Calculated properties

rev-vdW-DF2 predicts that a 4-atom Sn cluster on monolayer MoTe2 (unreacted with the surface) (remark: the same calculation in r2SCAN+rVV10 missed its lab check) has an energy of the heaped or upright form less the flat-lying form of 0.70 eV.

DFT-r2SCAN predicts that an O atom (bonded to 1 Ga and 3 Zn; to 2 Ga and 3 Zn without the defect; 2.32 Å from the defect) at an O vacancy holding two H (charge +2; as one H on metal and a hydroxyl; the missing O was bonded to 2 Ga and 2 Zn; nearest metals Ga at 1.9 Å, Zn at 1.9 Å, Ga at 2.4 Å, Zn at 2.5 Å and Zn at 3.3 Å) in amorphous gallium zinc oxide with an atomic Ga:Zn ratio of 2:1 (remark: such values missed their lab check; a learned potential made the glass) has a quadrupole coupling C_Q of ¹⁷O of -3.36 MHz and a field-gradient asymmetry η of 0.66.

DFT-r2SCAN predicts that Mn in solid solution in Pt-Al compound PtAl$_{2}$ (Fm-3m, no. 225) (rich limits set by the pure elements or spontaneous vacancies, ignoring other compounds) (remark: this method missed its lab check) has an equilibrium activation energy of diffusion by Al vacancies, from its most stable site (Pt-rich) of 2.05 eV and an equilibrium activation energy of diffusion by Al vacancies, from its most stable site (Al-rich) of 3.83 eV.

RPBE//rev-vdW-DF2 predicts that the loss of one H atom from adsorbed AlH(CH$_{3}$)$_{2}$Cl to the Al/Ru-terminated RuAl(110) surface, leaving Al(CH$_{3}$)$_{2}$Cl* and H* (remark: this method puts whole depositions too far uphill) has a reaction energy (each species adsorbed separately) of -0.62 eV.

r²SCAN+rVV10//rev-vdW-DF2 predicts that the reaction SiH$_{3}$CH$_{3}$* → CH$_{3}$* + SiH$_{3}$* on Si-terminated tetragonal MoSi$_{2}$(112) precovered with 16.9 F per nm² (1.24 nm² cell) (remark: the same calculation in rev-vdW-DF2 missed its lab check on clean surfaces' barriers; the surface itself rearranges; the layer has a lower arrangement that the search missed; the layer rearranges into a higher form than its reference, and a lower one may exist; may include a further rebuilding of the surface) has an activation barrier from the adsorbed reactant of 3.56 eV.

DFT-r2SCAN predicts that Be on Al's site in alpha-Al2O3 (R-3c) (net spin 1 μB at charge 0 and 0 μB at charge -1) (remark: this method missed its lab check) has a transition level above valence band (0/-1) of 0.55 eV and a transition level below conduction band (0/-1) of 6.60 eV.

RPBE on rescaled r²SCAN geometries gives C trapped at a vacancy in Zr (P63/mmc) (C next to 6 Zr, including the vacancy's formation, C taken from diamond) (remark: not checked against measurements; a site further from the vacancy may bind it more) a solution energy (without zero-point energy) of 0.33 eV.

ωB97M-V//ωB97X-D3(BJ) predicts that the ligand-exchange pathway from WH$_{2}$(O)F$_{2}$ + SiH$_{4}$ to WH$_{3}$(O)F + SiH$_{3}$F in the gas phase (remark: not checked against measurements) has a reaction enthalpy at 298 K of -33.5 kJ/mol, a Gibbs energy of reaction at 100 °C and 1 bar of -38.4 kJ/mol, a Gibbs energy of reaction at 200 °C and 1 bar of -39.6 kJ/mol, a Gibbs energy of reaction at 300 °C and 1 bar of -40.8 kJ/mol and a Gibbs energy of reaction at 400 °C and 1 bar of -41.9 kJ/mol.

DFT-PBEsol gives the band of the O-C stretch of CH3 bonded to O (one mode per cell) at the reacting site after the step O-HfCl3* + MeOH → O-HfCl2(OMe)* + HCl (earlier: HfCl4 binds at O-H and loses Cl as HCl) on Q³ α-cristobalite SiO$_{2}$(101) surface (4.9 SiOH nm⁻²) (1.6 nm² cell) (remark: not checked against measurements; the product may have lower forms; rough, from few k-points) an infrared intensity (per cell, summed over both in-plane directions) of 220 km/mol.

HSE06+D3(BJ) predicts that a W vacancy near the interface of amorphous HfO2 on monolayer WSe2 (3.2 Å into the monolayer WSe2 from interface 1, at a site bonded to 6 Se) (remark: one site in one model; the carrier is trapped on other atoms nearby; the defect moves or rebonds away from this site; this method missed its lab check) has a transition level above valence band of amorphous HfO2 (+1/-1) of 2.98 eV and a transition level below conduction band of amorphous HfO2 (+1/-1) of 2.57 eV.

r²SCAN with HSE06 band edges gives Sr replacing Hf (Sr$_\text{Hf}$) in hafnon (HfSiO$_{4}$) (remark: a further charge may be stable) a highest stable charge of 0.00 e and a lowest stable charge of -2 e.

harmonic transition-state theory on RPBE//rev-vdW-DF2 predicts that CHCCHCHCHO(ads) → CHCCHCHCO(ads) + H(ads) on the Pt(111) surface has a log10 of the forward rate constant in s⁻¹ (200 °C) of 10.9, a log10 of the forward rate constant in s⁻¹ (300 °C) of 11.3, a log10 of the forward rate constant in s⁻¹ (400 °C) of 11.6, a log10 of the backward rate constant in s⁻¹ (300 °C, per site at unit coverages) of 3.0 and a log10 of the reaction probability per collision from the gas (300 °C) of 0.0.

DFT-r2SCAN gives Ar trapped at a vacancy of Ru in RuO2 (P42/mnm) (Ar next to 6 O, including the vacancy's formation, Ar taken from Ar gas, removed Ru referred to the pure element) (remark: not checked against measurements; run without spin, though r2SCAN would give the crystal moments) a solution energy (without zero-point energy) of 7.44 eV and a solution energy (with zero-point energy) of 7.49 eV.

LAK on r²SCAN geometries predicts that an O atom (bonded to 2 In and 1 Ga at 1.87 to 2.19 Å) in amorphous indium gallium oxide with an atomic In:Ga ratio of 2:1 (defect-free, quenched sample 3) (remark: such values missed their lab check; a learned potential made the glass) has a quadrupole coupling C_Q of ¹⁷O of 3.36 MHz.

HISS gives Fe replacing Ti (Fe$_\text{Ti}$) in anatase TiO$_{2}$ (net spin 5 μB at charge -1 and 4 μB at charge -2) (remark: the host also self-traps holes; such values missed their lab check) a vertical emission energy if radiative (hole capture at charge -2) of 3.12 eV.

rev-vdW-DF2 predicts that MoO$_{2}$I$_{2}$ on Al/Mo(321) at an Al precoverage of 5.4 atoms/nm² (1.11 nm² cell) (remark: this method missed its lab check on clean surfaces; it may split as it lands; the clean surface was searched harder than the layer) has a change in adsorption energy from the clean surface (positive if weaker) of 1.21 eV.

rev-vdW-DF2 predicts that a bilayer of SnSSe (Se-Sn-S from the bottom) on SnS2 in AbC BaC stacking (sites lettered from the bottom, anions in capitals, strained to a common lattice) (remark: not checked against measurements; sensitive to the choice of valence shells) has an energy relative to AbC AcB stacking of 3.36 meV per unit cell and an interlayer spacing between the facing atomic planes of 2.992 Å.

DFT-r2SCAN gives an O atom (bonded to 1 In, 1 Ga and 1 Zn; 2.59 Å from the defect) at an O vacancy (charge +2; the missing O was bonded to 2 In, 1 Ga and 1 Zn; nearest metals Zn at 2.3 Å, Ga at 2.3 Å, In at 2.4 Å, In at 2.4 Å and Zn at 3.7 Å) in amorphous InGaZnO4 (cooled at 3 K/ps) (remark: such values missed their lab check; a learned potential made the glass) a quadrupole coupling C_Q of ¹⁷O of 5.16 MHz and a field-gradient asymmetry η of 0.26.

LAK on r²SCAN geometries predicts that an O atom (bonded to 1 In and 2 Ga; 2.66 Å from the defect) at an O vacancy holding one H (charge +1; as H on metal; the missing O was bonded to 3 Ga; nearest metals Ga at 1.9 Å, Ga at 2.2 Å, Ga at 2.5 Å, Ga at 3.4 Å and Ga at 3.4 Å) in amorphous indium gallium oxide with an atomic In:Ga ratio of 1:5 (remark: such values missed their lab check; a learned potential made the glass; includes a lasting rearrangement of the glass) has a quadrupole coupling C_Q of ¹⁷O of 4.76 MHz.

r²SCAN+rVV10 gives a top Hf atom (originally bonded to 6 O) carrying 2 Me2amd (the surface has 2 H on its O atoms; Me2amd = N,N'-dimethylacetamidinate) on bare m-HfO$_{2}$(-111) surface (1.31 nm² cell) (remark: a state may be metastable) an outward displacement of the Hf atom of 0.06 Å and a number of the Hf atom's remaining bonds to the surface of 5.

DFT-r2SCAN predicts that an O atom (bonded to 2 In and 2 Ga; 3.90 Å from the defect) at an O vacancy holding two H (charge +2; as one H on metal and a hydroxyl; the missing O was bonded to 2 In and 1 Zn; nearest metals In at 1.8 Å, Zn at 2.5 Å, Zn at 2.7 Å, In at 2.8 Å and Zn at 3.2 Å) in amorphous mixed oxide of indium, gallium and zinc in the atomic proportions 2:1:2 (remark: such values missed their lab check; a learned potential made the glass; the structure isn't a minimum in HSE06; includes a lasting rearrangement of the glass; the sign means little, as η is near 1) has a quadrupole coupling C_Q of ¹⁷O of 1.46 MHz and a field-gradient asymmetry η of 0.94.

harmonic transition-state theory on RPBE//rev-vdW-DF2 gives the bond scission of adsorbed RhCl(PF3)2 that gives Rh(PF3)2* and Cl* on rhodium (100) (remark: it probably has a faster way to split) a log10 of the reaction probability per collision from the gas (300 °C) of 0.0.

r²SCAN-D4//ωB97X-D3(BJ) gives Al(C$_{2}$H$_{5}$)F$_{2}$ + HF → AlF$_{3}$ + C$_{2}$H$_{6}$ (gas-phase protonolysis) (remark: the same calculation in ωB97M-V missed its lab check on activation energies) an activation enthalpy at 298 K (from separated reactants, singlet path) of -41.1 kJ/mol.

r²SCAN with half a core hole gives an O atom (neighbours Ga at 1.83 Å (which has 4 O), Ga at 1.89 Å (5 O), Ga at 2.14 Å (5 O); 1.59 Å from the defect) at an O vacancy (charge +2; the missing O was bonded to 3 Ga; nearest metals Ga at 1.4 Å, Ga at 2.0 Å, Ga at 2.3 Å, Ga at 2.7 Å and Ga at 3.3 Å) in a-Ga$_{2}$O$_{3}$ (1 eV broadening, energy scale calibrated to ZnO's measured peak) (remark: such values missed their lab check; a learned potential made the glass) an onset of the O K-edge absorption (where the cross-section reaches 0.25 Mb) of 532.14 eV, a centroid of the O K-edge absorption (over 528 to 548 eV) of 539.34 eV, a peak energy of the O K-edge absorption (1st of 2 peaks) of 533.7 eV and a peak energy of the O K-edge absorption (2nd of 2 peaks) of 539.1 eV.

DFT-r2SCAN predicts that an O atom (bonded to 3 In; 2.44 Å from the defect) at an O vacancy holding two H (charge 0; as two H on metals; the missing O was bonded to 3 In and 1 Ga; nearest metals Ga at 2.1 Å, In at 2.2 Å, In at 2.2 Å, In at 2.3 Å and In at 3.6 Å) in amorphous indium gallium oxide with an atomic In:Ga ratio of 3:1 (remark: such values missed their lab check; a learned potential made the glass) has a quadrupole coupling C_Q of ¹⁷O of 3.57 MHz and a field-gradient asymmetry η of 0.57.

r²SCAN+rVV10 gives a loss peak (mostly the O-H stretch of hydrogen-bonded OH bonded to Si) in the infrared difference spectrum (after less before, reacting groups only, field normal to the surface, 20 cm-1 line width) of the step O-H* + Hf(NMe2)4 → O-Hf(NMe2)3* + HNMe2 on (0001)-oriented β-Si$_{3}$N$_{4}$ with 6.0 OH and 6.0 NH surface species per nm² (1.5 nm² cell) (remark: not checked against measurements; the product may have lower forms) an infrared intensity lost (per cell, as that of one line of the same height) of 15 km/mol.

RPBE//rev-vdW-DF2 gives the reaction Si(CH3)3(OCH(CH2N(CH3)2)(CH3))* → dmap* + Si(CH3)3* on Cu(111) (dmap: 1-dimethylamino-2-propoxide) an energy of the transition state relative to the gas-phase reactant of 3.08 eV.

DFT-r2SCAN gives a Ga atom (bonded to 4 O; 1.73 Å from the defect) at an O vacancy (charge +2; the missing O was bonded to 1 In and 2 Ga; nearest metals Ga at 1.7 Å, In at 2.3 Å, Ga at 2.9 Å, Ga at 3.0 Å and In at 3.5 Å) in amorphous mixed oxide of indium, gallium and zinc in the atomic proportions 3:2:1 (remark: such values missed their lab check; a learned potential made the glass) a quadrupole coupling C_Q of ⁷¹Ga of -8.9 MHz and a field-gradient asymmetry η of 0.83.

DFT-r2SCAN predicts that an O atom (bonded to 2 In and 1 Zn; 3.16 Å from the defect) at interstitial H (charge -1; as H on metal; nearest metals Ga at 1.6 Å, Zn at 1.9 Å, Zn at 3.1 Å, In at 3.2 Å and In at 3.3 Å) in amorphous mixed oxide of indium, gallium and zinc in the atomic proportions 2:1:3 (remark: not checked against measurements; a learned potential made the glass; usually not the lowest form at this charge; includes a lasting rearrangement of the glass; without the cell's charged background, about 0.2 eV higher per unit of positive charge; with the core hole its sign may differ) has an initial-state O 1s binding-energy shift (relative to its element's mean in the defect-free film) of -0.49 eV and an initial-state O 1s binding-energy shift (relative to the same atom without the defect) of -0.11 eV.

r²SCAN on HSE06 geometries predicts that C replacing O next to Si replacing Zr (C$_\text{O}$–Si$_\text{Zr}$) in monoclinic ZrO$_{2}$ (P2$_{1}$/c, no. 14) (charge +3, spin 1/2, on the O site with 3 Zr at a mean 2.09 Å, about C1 symmetry, nucleus: Si with 4 O at 1.71 to 1.84 Å and 1 C at 1.85 Å, part of the defect, 1.85 Å from the atom with the most spin) has a net spin on the atom (in its Voronoi cell) of 0.021 electrons.

PBEsol on HSE06 geometries predicts that an O vacancy (charge +2; 0.9 Å into the amorphous Al2O3 from the interface; nearest its centre are O at 1.7 Å, Zr at 2.5 Å and O at 2.7 Å) in a stack of a-ZrO$_{2}$ on a-Al$_{2}$O$_{3}$ (remark: atoms' shifts narrowly missed their lab check; one small model of the interface; includes a wider rearrangement of the stack; atoms move off their sites) has an initial-state O 1s binding-energy shift caused by the defect (one atom 1.7 Å from the defect's centre) of 0.69 eV, an initial-state Zr 3d binding-energy shift caused by the defect (one atom 2.5 Å from the defect's centre) of -0.16 eV, an initial-state O 1s binding-energy shift caused by the defect (one atom 2.7 Å from the defect's centre) of 0.47 eV, an initial-state O 1s binding-energy shift caused by the defect (one atom 2.8 Å from the defect's centre) of 0.23 eV, an initial-state Al 2p binding-energy shift caused by the defect (one atom 2.9 Å from the defect's centre) of 0.40 eV and an initial-state O 1s binding-energy shift caused by the defect (one atom 3.0 Å from the defect's centre) of 0.43 eV.

DFT-HSE06 predicts that O replacing As next to an Al vacancy (O$_\text{As}$–V$_\text{Al}$) in aluminum arsenide AlAs (in its lowest form at each charge) (remark: it may have changed its form; not checked against measurements) has a transition level above the valence band top at -2% biaxial strain in the (001) plane in the most favourable orientation (-1/-2) of 1.053 eV.